First-principles data

Langmuir–Hinshelwood step cyclo[C(CH2)CHCHCHCH](a) + O(a) → cyclo[C(CH)CHCHCHCH](a) + OH(a) over Ru(0001) by rev-vdW-DF2 (remark: not checked against measurements) → Δ_rE for separately adsorbed species 0.89 eV
clean Mo(110), reaction PhCOOH → C7H5O2* + H* (by C-H scission; PhCOOH = benzoic acid), supercell area of 1.12 nm² by r²SCAN+rVV10 (remark: not checked against measurements) → energy of the adsorbed products relative to the separated reactants -4.17 eV